Within HSE06 hybrid DFT, PaCuGeO (space group P4/nmm) is found to have a calculated band-gap energy (incl. SOC) of 0.00 eV. Within r2SCAN meta-GGA, Y$_{7}$Pd$_{2}$Te$_{2}$ (space group Imm2) is found to have a calculated band-gap energy (incl. SOC) of 0.00 eV. Within r2SCAN meta-GGA, Y$_{5}$Ir$_{4}$Si$_{14}$ (space group P2$_{1}$/c) is found to have a calculated band-gap energy (incl. SOC) of 0.00 eV. MgRhIrSi (space group F-43m) was studied in r2SCAN meta-GGA, where its calculated band-gap energy (incl. SOC) equals 0.00 eV. Hf$_{4}$Zr$_{2}$In$_{3}$C$_{3}$ (space group C2/c) was studied in r2SCAN meta-GGA, where its calculated band-gap energy (incl. SOC) equals 0.00 eV. InSnSe (space group P$\bar{3}$m1) was studied in HSE06 hybrid DFT, where its calculated band-gap energy (incl. SOC) equals 0.00 eV. Hf$_{3}$NbAl$_{2}$C$_{2}$ (space group P3m1) was studied in r2SCAN meta-GGA, where its calculated band-gap energy (incl. SOC) equals 0.00 eV. AuSnIrSe$_{3}$ (space group Cmcm) was studied in r2SCAN meta-GGA, where its calculated band-gap energy (incl. SOC) equals 0.00 eV. Within r2SCAN meta-GGA, Pt$_{5}$Sb$_{2}$ (space group C2/c) is found to have a calculated band-gap energy (incl. SOC) of 0.00 eV. Within r2SCAN meta-GGA, Sc$_{3}$TeS (space group P2$_{1}$/m) is found to have a calculated band-gap energy (incl. SOC) of 0.00 eV. Within r2SCAN meta-GGA, FeCoIr (space group I4mm) is found to have a calculated band-gap energy (incl. SOC) of 0.00 eV. YPtAl$_{6}$ (space group P4/mmm) was studied in r2SCAN meta-GGA, where its calculated band-gap energy (incl. SOC) equals 0.00 eV. Ag$_{2}$CuTe$_{2}$S$_{6}$ (space group C2/m) was studied in r2SCAN meta-GGA, where its calculated band-gap energy (incl. SOC) equals 0.00 eV. CuNiTe (space group F$\bar{4}$3m) was studied in r2SCAN meta-GGA, where its calculated band-gap energy (incl. SOC) equals 0.00 eV. Within r2SCAN meta-GGA, Hf$_{2}$Ti$_{3}$N$_{4}$ (space group P$\bar{3}$m1) is found to have a calculated band-gap energy (incl. SOC) of 0.00 eV. Within r2SCAN meta-GGA, Sc2Hf3TaN6 (space group C2/m) is found to have a calculated band-gap energy (incl. SOC) of 0.00 eV.